Simulation summary

Formula, Space group, System, Functional, Result
(100)-oriented orthorhombic CoCuO₄ surface, No. 65, 6.0 Å thin film, MACE-MPA-0 (machine-learned potential), specific surface energy 0.61 J/m^2
trigonal ordered Cd₀.₅Zn₀.₅O, No. 156, "neutral V_O (next to 3 Cd and 1 Zn), supercell size: 36 atoms, reference: pure elements", r2SCAN, formation energy E_f 2.26 eV